DFT results

At the r2SCAN+rVV10 level, Al2KGeAs [P-3m1] shows a theoretical energy gap of 0.48 eV. According to r2SCAN+D4, Mo2W2P3Te2 [R3m] has a bulk modulus B0 of 81 GPa. According to HSE06 hybrid DFT, Gd4Ga2O9 [P21/c] has a theoretical minimum vertical gap between the valence and conduction bands of 5.23 eV and a theoretical band gap including spin-orbit coupling of 5.21 eV. At the r2SCAN+D4 level, Ir3ScTe2 [P-3m1] shows a theoretical energy gap of 0.00 eV.